DFT results

A neutral Ti vacancy in AlB2-type TiB2 (P6/mmm) (24-atom cell, B-rich) was studied in GGA-PBE, where its ΔEf equals 2.30 eV.
A neutral Zn-on-Cu antisite in Ca3ZnCu2O6 (P2/m) (24-atom cell, from the pure elements) was studied in r²SCAN, where its ΔEf equals -0.79 eV.
The neutral Nb_V defect in monoclinic VNbO5 (Cm, #8) (28-atom cell, from the pure elements) was studied in GGA-PBEsol, where its ΔEf equals -1.23 eV.
A neutral S interstitial in NbSnS4 (P3m1) (24-atom cell, from the pure elements) was studied in DFT-LDA (remark: doubtful: it includes the strain energy of another functional's geometry), where its ΔEf equals 0.32 eV.
Within GGA-PBE, a neutral W vacancy in Tl2WCl6 (Fm-3m) (36-atom cell, from the pure elements) is found to have a ΔEf of 0.03 eV.
The neutral Nb_i defect in hexagonal NbGaC2 (P6_3mc, #186) (32-atom cell, from the pure elements) was studied in MACE-MPA-0 (machine-learned potential), where its ΔEf equals -0.87 eV.
The neutral I_i defect in cubic PtRb2I6 (36-atom cell, from the pure elements) was studied in r²SCAN (remark: doubtful: it includes the strain energy of another functional's geometry), where its ΔEf equals 1.17 eV.
A neutral Hf interstitial in HfZrO4 (I41/a) (24-atom cell, from the pure elements) was studied in SevenNet-0 (machine-learned potential), where its ΔEf equals 4.21 eV.
Within r²SCAN, the neutral Ti_Al defect in cubic AlTi3N4 (P-43m, #215) (32-atom cell, from the pure elements) is found to have a ΔEf of -1.54 eV.
The neutral V_S defect in a sheet of GeSSe (36-atom cell, from the pure elements) was studied in DFT-LDA, where its ΔEf equals 0.81 eV.
The neutral V_Mo defect (site 1 of 2) in trigonal Mo2W2S5Se3 (P3m1, #156) (36-atom cell, from the pure elements) was studied in PET-OMat-S+D3(BJ) (machine-learned potential), where its ΔEf equals 6.25 eV.
A neutral Ge vacancy (site 3 of 4) in SiGe (Pm) (32-atom cell, Ge-rich) was studied in GGA-PBEsol (remark: doubtful), where its ΔEf equals 2.70 eV.
The neutral V_Si defect (next to 3 Ge, 5 Mo and 2 Si) in orthorhombic Mo3GeSi5 (Fmm2, #42) (27-atom cell, from the pure elements) was studied in DFT-LDA (remark: doubtful: it includes the strain energy of another functional's geometry), where its ΔEf equals 2.93 eV.
The neutral V_Ta defect (site 2 of 2) in monoclinic Ta2ScLuO8 (C2, #5) (24-atom cell, from the pure elements) was studied in GGA-PBE, where its ΔEf equals 16.59 eV.
Within MACE-MPA-0 (machine-learned potential), the neutral V_Al defect (next to 1 As and 3 Sb) in rhombohedral Al4PAsSb2 (R3m, #160) (32-atom cell, from the pure elements) is found to have a ΔEf of 1.74 eV.
The neutral H_i defect in cubic SiGe7 (P-43m, #215) (64-atom cell, Ge-rich) was studied in r²SCAN (remark: doubtful: it includes the strain energy of another functional's geometry), where its ΔEf equals 1.24 eV.
The neutral C_i defect in monoclinic Ni4GeSi3 (Pm, #6) (32-atom cell, from the pure elements) was studied in PET-OMat-S (machine-learned potential), where its ΔEf equals 2.76 eV.
The neutral V_O defect in tetragonal ZnMgO2 (I4_1/amd, #141) (32-atom cell, from the pure elements) was studied in r²SCAN, where its ΔEf equals 5.68 eV.
Within GGA-PBEsol, the neutral V_Mg defect (site 1 of 3) in monoclinic CdMg5O6 (C2/m, #12) (24-atom cell, from the pure elements) is found to have a ΔEf of 7.94 eV.
The neutral V_Se defect (site 2 of 3) in monoclinic Ge8S2Se3Te3 (Pm, #6) (32-atom cell, from the pure elements) was studied in r2SCAN+rVV10 (remark: doubtful: it includes the strain energy of another functional's geometry), where its ΔEf equals 2.59 eV.
The neutral V_Ti defect (14-fold site) in hexagonal GaTi2 (P6_3/mmc, #194) (36-atom cell, Ti-rich) was studied in GGA-PBEsol, where its ΔEf equals 1.67 eV.
Within MACE-MPA-0 (machine-learned potential), a neutral Sn vacancy (site 1 of 2) in TiSn3O8 (Cmmm) (24-atom cell, from the pure elements) is found to have a ΔEf of 11.02 eV.
The neutral V_Si defect (site 3 of 4) in monoclinic Ir2TiHfSi4 (Pm, #6) (32-atom cell, from the pure elements) was studied in GGA-PBEsol, where its ΔEf equals -0.35 eV.
The neutral V_Ti defect in tetragonal TiHfC2 (P4/mmm, #123) (32-atom cell, from the pure elements) was studied in GGA-PBEsol, where its ΔEf equals 8.73 eV.
The neutral V_Al defect in WZ AlAs (36-atom cell, As-rich) was studied in DFT-LDA (remark: doubtful: it includes the strain energy of another functional's geometry), where its ΔEf equals 3.31 eV.
Within GGA-PBEsol, a neutral Fe vacancy (next to 4 Co and 8 Cu) in Fe2Co3Cu3 (P4mm) (32-atom cell, from the pure elements) is found to have a ΔEf of 1.54 eV.
Within r2SCAN+rVV10, the neutral V_S defect (next to 3 Zr) in trigonal SnZrS4 (P-3m1, #164) (24-atom cell, from the pure elements) (remark: doubtful: it includes the strain energy of another functional's geometry) is found to have a ΔEf of 4.09 eV.
Within GGA-PBE, the neutral V_O defect (site 2 of 6) in monoclinic Al3GaO6 (Cm, #8) (30-atom cell, from the pure elements) is found to have a ΔEf of 6.50 eV.
The neutral Ta_Mo defect in trigonal MoTaS2Se2 (P3m1, #156) (24-atom cell, from the pure elements) was studied in PBE+D3(BJ), where its ΔEf equals -0.52 eV.
The neutral Al_N defect in cubic AlN (F-43m, #216) (32-atom cell, Al-rich) was studied in SevenNet-0 (machine-learned potential), where its ΔEf equals 7.20 eV.
Within AM05, a neutral Cu interstitial in Ge3Si5 (Amm2) (under +1% of biaxial strain in the (100) plane ({110} on the underlying cubic axes), 32-atom cell, Ge-rich) (remark: doubtful: it includes the strain energy of another functional's geometry) is found to have a ΔEf of 1.29 eV.
The neutral S_Sb defect in trigonal K2Sb2ZrS6 (P-3, #147) (33-atom cell, from the pure elements) was studied in SevenNet-l3i5 (machine-learned potential), where its ΔEf equals 1.43 eV.